Simulation summary

HSE06 hybrid DFT gives AlSc5N6 (space group P2/m, no. 10) a calculated minimum vertical band gap of 1.174 eV. r2SCAN meta-GGA gives Hg4CdSeTe4 (space group R3m, no. 160) ((11-20) in-plane biaxial strain of +3%) a lowest optical phonon frequency at Γ (imaginary shown as negative) of 16.73 cm⁻¹. DFT (PBEsol) predicts that Cr2FeCo3Ga2C2 (space group Fmmm) has a mean density of states in a window of roughly ±0.4 eV centred on EF of 0.800 states/eV per atom, a spin polarization near the Fermi level of -22.42 %, an arithmetic mean of the Voigt and Reuss shear moduli of 109.3 GPa, a Hill-averaged Young's modulus of 279.6 GPa, a highest zone-center phonon frequency of the computed cell of 779.5 cm⁻¹ and a highest spin magnetic moment among all atomic sites of 1.472 Bohr magnetons. MS2 predicts that PdSrP (space group I41md, no. 109) (uniaxial [100] strain of -0.5%) has an average volume per atom of 22 Å3/atom. r2SCAN meta-GGA predicts that CdBeGe2P4 (space group I-4, no. 82) (remark: without LO-TO splitting) has a maximum zone-center phonon frequency (no LO-TO splitting) of 520 cm⁻¹. r2SCAN meta-GGA gives Nb3Zn (space group Pm-3m) (on the lattice of Zr3Zn) a mean density of states in a window of roughly ±0.2 eV centred on EF of 1.509 states/eV per atom, a Fermi velocity averaged over the Fermi surface of 2.795 10⁵ m/s, an isotropically averaged Drude plasma energy of 5.077 eV and a directionally averaged resistivity–mean free path product of 7.100 10⁻¹⁶ Ω m². DFT (PBEsol) predicts that Ni2HfSi2 (space group I4/mmm, no. 139) (uniaxial [001] strain of +1%) has a room-temperature resistivity of 12 μΩ cm. DFT (PBEsol) predicts that IrCeSi3 (space group I4mm, no. 107) (lattice fixed to that of LuIrSi3) (remark: without LO-TO splitting) has a maximum zone-center phonon frequency (no LO-TO splitting) of 435 cm⁻¹.